DFT results

At the PBE0-D3(BJ)//ωB97X-D3(BJ) level, dissociative electron attachment to gas-phase CdCl2 yielding Cl⁻ and CdCl (remark: not checked against measurements) shows an Eth (thermochemical, 0 K) of 0.32 eV.